First-principles data

HgAgSI (P212121) by r2SCAN+rVV10 -> energy of formation -0.25 eV/atom
V5Sb4 (I4/m), no spin by r2SCAN -> density 7.37 g/cm³, cohesive energy 3.89 eV/atom, states at Fermi level 0.738 per eV per atom
CrLuB4 (Cmmm), no spin by r2SCAN -> volume 9.3 Å³/atom
CuCs2Sb (Cmcm) by r2SCAN+rVV10 -> energy of formation -0.42 eV/atom
TiPbBaO4 (P21) by DD-r2SCANH with spin-orbit coupling -> excess of the least direct gap over the band gap by DD-r2SCANH 0.05 eV
Ag2ScInS4 (R-3m) by r2SCAN -> density 5.32 g/cm³, energy above competing phases 33 meV/atom, cohesive energy 3.97 eV/atom
Rb2TeSe4 (C2/m) by r2SCAN+rVV10 -> density 4.58 g/cm³, energy above competing phases -29 meV/atom, cohesive energy 2.89 eV/atom
MgBr2 (P-3m1) by r2SCAN+rVV10 -> density 3.85 g/cm³, cohesive energy 3.30 eV/atom; vs experiment: density = 3.72 g/cm³ (trigonal), cohesive energy = 214 kcal/mol (298 K)